formula & space group & system & functional & remark & result & expt. \\
\hline
Ni$_{2}$BeSi & P4/mmm & - & DFT-LDA & - & volume per atom 10 Å³/atom & - \\
Na2CuSbS4 & I-42m & - & PET-MAD-S 1.6 (machine-learned potential) & - & heat of formation -0.7 eV atom⁻¹ & - \\
HfPd2CoSi4 & Pm & - & PET-OMat-S (machine-learned potential) & doubtful: it relaxed to a cell whose proportions differ from the given one's by over 8%; without LO-TO splitting & highest Γ-point phonon frequency 412 1/cm & - \\
InAu$_{3}$Cu$_{3}$Ag & P$\bar{6}$m2 & at p = 9 GPa & optPBE-vdW & - & DOS within ~0.2 eV of E$_{F}$ 0.224 states/eV per atom & - \\
GaMn$_{4}$Si$_{3}$ & R3 & - & SevenNet-l3i5 (machine-learned potential) & - & G$_{Hill}$ 69.43 GPa; E$_{VRH}$ 179.6 GPa; elastic stiffness coefficient c$_{11}$ 249.8 GPa; elastic stiffness coefficient c$_{12}$ 103.3 GPa; elastic stiffness coefficient c$_{13}$ 96.70 GPa; elastic stiffness coefficient c$_{33}$ 215.1 GPa & - \\
InNa$_{5}$F$_{8}$ & R$\bar{3}$m & initially R$\bar{3}$m & DFT (PBEsol) & - & threshold energy for strong absorption (10 per micrometer) 6.605 eV; R at 589 nm 2.518 %; RI at 589 nm 1.377; optical extinction coefficient at a wavelength of 589 nm 0.000; RI at 193 nm 1.534; optical extinction coefficient at a wavelength of 193 nm 0.126 & - \\
VSe2 & P-3m1 & spins alternating (10-11) planes & HSE06+D3(BJ) & - & calculated band gap 0.0 eV & - \\
Li$_{3}$Pt$_{4}$Mn & Pmmm & - & DFT (PBEsol) & - & magnetization M 0.5 μB/atom & - \\
Ag$_{3}$Au$_{2}$ & R$\bar{3}$m & - & r2SCAN meta-GGA & - & lattice parameter a 2.892 Å; cell length c 35.97 Å; crystal density 13.72 g/cm³; average nearest-neighbor distance ⟨d$_{NN}$⟩ 2.892 Å; smallest separation between any gold atom and another atom 2.892 Å & - \\
InZr3Bi5 & P6/mmm & - & HSE06 hybrid DFT & doubtful: it includes the strain energy of another functional's geometry & heat of formation -0.2 eV atom⁻¹ & - \\
NiMn$_{2}$Ge & P4/mmm & - & PET-OMat-S (machine-learned potential) & without LO-TO splitting & highest Γ-point phonon frequency 282 1/cm & - \\
Ru$_{2}$LaSrGe$_{2}$ & P4mm & under +4.5% shear between [100] and [001] & v2-sregTM & - & calculated band gap 0.0 eV & - \\
CuCsAs & C2/m & -1.5% (100) biaxial strain, out-of-plane dimension fixed & r2SCAN meta-GGA & - & DOS within ~0.2 eV of E$_{F}$ 0.612 states/eV per atom & - \\
ScSiSe3 & R-3 & - & PET-MAD-S 1.6+D3(BJ) (machine-learned potential) & without LO-TO splitting & highest Γ-point phonon frequency 547 1/cm & - \\
NiCaO$_{2}$ & P4/mmm & - & TASK & - & largest single-site spin moment (m$_{max}$) 1.599 Bohr magnetons & - \\
CaSrBa$_{2}$Se$_{3}$S & C2/m & ordering with C2/m symmetry, 42% of pairs unlike & TPSSh & doubtful: it includes the strain energy of another functional's geometry & energy difference ΔE with respect to the Pm ordered configuration -0.045 meV/atom & - \\
Zn$_{3}$CdS$_{2}$Te$_{2}$ & R3m & - & PET-MAD-S 1.6 (machine-learned potential) & - & G$_{Hill}$ 22.65 GPa; E$_{VRH}$ 59.54 GPa; elastic stiffness coefficient c$_{11}$ 85.47 GPa; elastic stiffness coefficient c$_{12}$ 34.73 GPa; elastic stiffness coefficient c$_{13}$ 33.35 GPa; elastic stiffness coefficient c$_{33}$ 110.4 GPa & - \\
ZrW$_{3}$S$_{7}$Te & P3m1 & - & TM & - & calculated band gap 0.0 eV & - \\
Au2Cu3NiGa2 & Amm2 & - & MS-PBEl & - & DOS within ~0.2 eV of E$_{F}$ 0.354 states/eV per atom & - \\
Ni$_{4}$PtCo$_{4}$ & I4/mmm & [100] axis strained uniaxially by -2.4% & SevenNet-l3i5 (machine-learned potential) & - & strain energy 6.067 meV/atom; uniaxial stress (+ tensile, − compressive) -7.276 GPa & - \\
LiBGeO$_{4}$ & I$\bar{4}$ & - & DFT (PBEsol) & - & softest optical mode frequency at q = 0 (negative if unstable) 230.9 1/cm; mean electronic dielectric constant ε$_{∞}$ 3.051; n$_{avg}$ (long-wavelength limit, mean over directions) 1.747; double refraction (n$_{e}$ − n$_{o}$) 0.014 & refractive index = 1.6914 (at 589 nm, greatest principal value) \\
Al$_{7}$InAs$_{7}$Sb & Cm & - & GW (G0W0@r2SCAN) & - & calculated minimum direct energy gap 1.928 eV & - \\
Ni$_{4}$Pd$_{4}$Fe & C2/m & (100) in-plane biaxial strain of -2% & r2SCAN meta-GGA & - & DOS within ~0.2 eV of E$_{F}$ 0.870 states/eV per atom; spin polarization P close to the Fermi level -73.19 %; largest single-site spin moment (m$_{max}$) 3.429 Bohr magnetons; strain energy 10.86 meV/atom; average in-plane normal stress (+ tensile, − compressive) -6.827 GPa & - \\
Cu2CaGeS2Se2 & C2 & - & HSE06 hybrid DFT & - & calculated minimum direct energy gap 2.260 eV & - \\